ZrNbCu in P4/nmm, tetragonal | r2SCAN (remark: metallic, and in good metals electrons carry most of the heat) | bulk modulus divided by modulus of rigidity: 2.81 | longitudinal wave velocity: 5.06 km/s | transverse acoustic velocity: 2.48 km/s | average sound velocity: 2.79 km/s | Debye characteristic temperature: 320 K | minimum phonon thermal conductivity: 0.83 W/(m·K)
Dy₂O₂(CN₂) in P3̄m1, trigonal | r2SCAN | bulk modulus divided by modulus of rigidity: 4.80 | longitudinal wave velocity: 5.04 km/s | transverse acoustic velocity: 2.03 km/s | average sound velocity: 2.30 km/s | Debye characteristic temperature: 285 K | minimum phonon thermal conductivity: 0.88 W/(m·K)
CrMoO4 in I41md | r2SCAN+U | bulk modulus divided by modulus of rigidity: 2.00 | longitudinal wave velocity: 8.26 km/s | transverse acoustic velocity: 4.52 km/s | average sound velocity: 5.04 km/s | Debye characteristic temperature: 684 K | minimum phonon thermal conductivity: 2.0 W/(m·K)
DyPdTl in P6̄2m, hexagonal | r2SCAN (remark: metallic, and in good metals electrons carry most of the heat) | bulk modulus divided by modulus of rigidity: 3.20 | longitudinal wave velocity: 3.34 km/s | transverse acoustic velocity: 1.57 km/s | average sound velocity: 1.76 km/s | Debye characteristic temperature: 188 K | minimum phonon thermal conductivity: 0.46 W/(m·K)
Ag₆GeO₄(SO₄) in I4₁/amd, tetragonal | r2SCAN | bulk modulus divided by modulus of rigidity: 3.77 | longitudinal wave velocity: 4.07 km/s | transverse acoustic velocity: 1.80 km/s | average sound velocity: 2.03 km/s | Debye characteristic temperature: 251 K | minimum phonon thermal conductivity: 0.74 W/(m·K)
Co₃Ni₄Rh in C2/m, monoclinic | r2SCAN (remark: metallic, and in good metals electrons carry most of the heat) | bulk modulus divided by modulus of rigidity: 2.32 | longitudinal wave velocity: 6.06 km/s | transverse acoustic velocity: 3.17 km/s | average sound velocity: 3.55 km/s | Debye characteristic temperature: 473 K | minimum phonon thermal conductivity: 1.4 W/(m·K)
V₂O₃F in Cmcm, orthorhombic | r2SCAN+U | bulk modulus divided by modulus of rigidity: 1.92 | longitudinal wave velocity: 7.40 km/s | transverse acoustic velocity: 4.10 km/s | average sound velocity: 4.57 km/s | Debye characteristic temperature: 620 K | minimum phonon thermal conductivity: 1.8 W/(m·K)
La₂NiAl₁₀ in I4/mmm, tetragonal | r2SCAN (remark: metallic, and in good metals electrons carry most of the heat) | bulk modulus divided by modulus of rigidity: 1.59 | longitudinal wave velocity: 6.16 km/s | transverse acoustic velocity: 3.60 km/s | average sound velocity: 3.99 km/s | Debye characteristic temperature: 441 K | minimum phonon thermal conductivity: 1.0 W/(m·K)